formula & space group & case & theory & remark & result \\
\hline
monoclinic MoV$_2$SrO$_8$ & No. 12 & -2.25% (010) biaxial strain, out-of-plane dimension fixed & MACE-MPA-0 (machine-learned potential) & - & energy relative to the unstrained cell 8.380 meV/atom; mean in-plane stress, positive in tension -4.016 GPa \\
tetragonal Zr$_5$Se$_4$ & No. 87 & +2% strain along the [110] axis, no transverse cell relaxation & PET-MAD-S 1.6 (machine-learned potential) & - & energy relative to the unstrained cell 3.609 meV/atom; uniaxial stress, positive in tension 2.530 GPa \\
tetragonal Os$_2$PO$_5$ & No. 141 & uniaxially strained by -3% along [001] & DFT-r2SCAN & doubtful & energy relative to the unstrained cell 5.048 meV/atom \\
monoclinic Co$_8$AgNiPt$_2$ & No. 10 & uniaxially strained by +2% along [010] & EAM (force field) & - & energy relative to the unstrained cell 1.128 meV/atom; uniaxial stress, positive in tension 1.589 GPa \\
LaNiRhSn2 & P4/nmm & -3% biaxial strain in the (001) plane & PET-OMat-S (machine-learned potential) & - & energy relative to the unstrained cell 13.00 meV/atom; mean in-plane stress, positive in tension -3.386 GPa \\
tetragonal Ni$_6$Fe$_6$CoMn$_3$ & No. 107 & uniaxially strained by -1.5% along [001] & DFT-r2SCAN & doubtful & energy relative to the unstrained cell 1.346 meV/atom; uniaxial stress, positive in tension -2.265 GPa \\
trigonal Ru$_2$SrO$_6$ & No. 162 & +1.5% (11$\bar{2}$0) biaxial strain, out-of-plane dimension fixed & DFT-r2SCAN & - & energy relative to the unstrained cell 3.593 meV/atom; mean in-plane stress, positive in tension 3.118 GPa \\
RbY2TlSe4 & P-6m2 & -1% biaxial strain in the (11-20) plane & DFT-r2SCAN & - & energy relative to the unstrained cell 1.598 meV/atom; mean in-plane stress, positive in tension -0.826 GPa \\
orthorhombic HfTi$_3$C$_4$ & No. 65 & -3% (001) biaxial strain & PET-OMat-S (machine-learned potential) & - & energy relative to the unstrained cell 32.20 meV/atom; mean in-plane stress, positive in tension -16.90 GPa \\
cubic GaRhV$_6$ & No. 200 & -2.25% (110) biaxial strain, out-of-plane dimension fixed & PET-OMAD-S (machine-learned potential) & - & energy relative to the unstrained cell 18.59 meV/atom; mean in-plane stress, positive in tension -10.64 GPa \\
trigonal Ga$_2$CdAu$_2$La & No. 164 & uniaxially strained by +3% along [0001] & MACE-MPA-0 (machine-learned potential) & - & energy relative to the unstrained cell 3.673 meV/atom; uniaxial stress, positive in tension 1.717 GPa \\
rhombohedral TcCaF$_6$ & No. 148 & -3% (0001) biaxial strain & PET-MAD-S 1.6 (machine-learned potential) & doubtful: the cell's symmetry or starting geometry may have kept it from a lower structure & energy relative to the unstrained cell 3.598 meV/atom; mean in-plane stress, positive in tension -1.045 GPa \\
orthorhombic GeSe$_2$ & No. 43 & -2.4% (100) biaxial strain & DFT-PBEsol & - & energy relative to the unstrained cell 4.899 meV/atom; mean in-plane stress, positive in tension -1.071 GPa \\
alpha-PbO & No. 129 & uniaxially strained by +1% along [100] & rVV10 & - & energy relative to the unstrained cell 0.023 meV/atom; uniaxial stress, positive in tension 0.032 GPa \\
cubic InNi$_2$U & No. 225 & +2.4% (001) biaxial strain & SevenNet-l3i5 (machine-learned potential) & - & energy relative to the unstrained cell 10.36 meV/atom; mean in-plane stress, positive in tension 4.059 GPa \\
orthorhombic Co$_6$Ir$_3$MoNb$_2$ & No. 47 & +2.4% (001) biaxial strain, out-of-plane dimension fixed & PET-OMat-S (machine-learned potential) & - & energy relative to the unstrained cell 23.83 meV/atom; mean in-plane stress, positive in tension 11.63 GPa \\